Simulation summary

crystal  case  theory  remark  ΔEB(Ga 1s, initial state) with respect to the pristine-film Ga average [eV]  initial-state contribution to the Ga 1s binding energy shift, referenced to the same atom with no defect present [eV]
amorphous InGaZnO4 (cooled at 270 K/ps)  Ga atom (bonded to 4 O; to 5 O without the defect; 2.37 Å from the defect) at interstitial H (charge -1; as H on metal; nearest metals Zn at 1.6 Å, Ga at 2.4 Å, Ga at 2.6 Å, Zn at 3.3 Å and Zn at 3.4 Å)  r²SCAN  not checked against measurements; a learned potential made the glass; usually not the lowest form at this charge; includes a lasting rearrangement of the glass; without the cell's charged background, about 0.2 eV higher per unit of positive charge; with the core hole its sign may differ  -0.34  -0.40